Calculated properties

Calculations on SrPbTi2O6 (Fm-3m) (+0.75% uniaxial strain along [111]) with PET-OMAD-S (machine-learned potential) yield an energy relative to the unstrained cell of 0.555 meV/atom and a uniaxial stress, positive in tension of 1.950 GPa.
With spline MEAM (force field), we obtain for ω-titanium (+1% [11-20] uniaxial strain, lateral dimensions fixed) an energy relative to the unstrained cell of 0.927 meV/atom and a uniaxial stress, positive in tension of 1.700 GPa.
Calculations on alpha-cobalt metal (P6_3/mmc) (+3.6% isotropic strain within the (0001) plane) with EAM (force field) yield an energy relative to the unstrained cell of 28.50 meV/atom and a mean in-plane stress, positive in tension of 10.34 GPa.
Calculations on Ga5AlP6 (Cm) ([010] axis strained uniaxially by -1%) with GFN1-xTB (tight binding) yield an energy relative to the unstrained cell of 0.714 meV/atom and a uniaxial stress, positive in tension of -1.045 GPa.